First-principles data

* HfN2Zn (P3m1, trigonal): HSE06 hybrid DFT calculated smallest valence-to-conduction band separation at the same k-point 3.73 eV, calculated Eg^SOC 3.30 eV
* BiGaMg2O6 (R3, rhombohedral): HSE06 hybrid DFT calculated smallest valence-to-conduction band separation at the same k-point 3.51 eV, mass density 6.40 g cm⁻³, formation energy with respect to competing phases 34 meV atom⁻¹
* AsB2P (Pca2_1, orthorhombic): HSE06 hybrid DFT calculated smallest valence-to-conduction band separation at the same k-point 1.97 eV, calculated Eg^SOC 1.93 eV
* AlO6V3 (R-3, rhombohedral): HSE06 hybrid DFT calculated smallest valence-to-conduction band separation at the same k-point 3.14 eV